Calculated properties

[r2SCAN on r2SCAN+rVV10 geometries] OH-terminated anatase TiO₂(001) (4.7 terminal OH nm⁻²), Ti atom (in C3H8O2Ti; bonded to 2 O, and to 2 O of the surface) of the adsorbed product of the step (O)2Ti(OiPr)2* + H2O → (O)2Ti(OH)(OiPr)* + iPrOH (earlier: Ti(OiPr)4 binds at O-H and loses OiPr as iPrOH, then the grafted group loses OiPr as iPrOH to another O-H), θ = 0.78 nm⁻² (remark: the real surface's full reconstruction is left out; the product may have lower forms): Ti Bader charge (ground state) = 2.25 e, q_Bader(Ti) with the core hole (hole charge included) = 2.06 e, screening electrons gained by the adsorbate with the core hole (Bader count, which overstates charge transfer) = 0.61